Calculated properties

1. NiAs-type aluminum monophosphide, Se substitutional on P, 1/18 substitution: MS-PBEl (remark: doubtful) N(E) within ~0.4 eV of EF 0.063 states/eV per atom
2. hexagonal ordered Ta2Ga0.5Al0.5C (11-20) surface (P-6m2), 4.6 Å thin film: hybrid DFT (HSE06) (remark: doubtful: it includes the strain energy of another functional's geometry) surface energy per unit area 2.8 J/m²
3. monoclinic In3GaAl3P7 (Cm), neutral P-site vacancy (site 7 of 7), 42 atoms per supercell: DFT (r2SCAN) average outward displacement of the defect's nearest neighbors -0.310 Å, displacement d_max of the most displaced host atom 0.513 Å
4. trigonal Pt8Ag (0001) surface (P-31m), 13.6 Å thin film: rVV10 (remark: doubtful) N(E) within ~0.2 eV of EF 1.619 states/eV per atom
5. Mg3CdZn3O7 (Cm), neutral O interstitial, 28-atom cell: DFT (r2SCAN) displacement d_max of the most displaced host atom 0.795 Å
6. monoclinic Mg2RhAl4Ge2 (C2/m), In substitutional on Al, 1/16 substitution: hybrid DFT (HSE06) (remark: doubtful: it includes the strain energy of another functional's geometry) ΔE_sub 0.9 eV
7. AgTeI (C2/m), (010) surface, 8.4 Å film: HISS+SOC (remark: doubtful: a missing or small moment may come from starting with too little spin, or none) calculated energy band gap 0.0 eV
8. V3Zn2N (P4132), (001) surface, 4.9 Å film: DFT (r2SCAN) surface energy per unit area 2.8 J/m²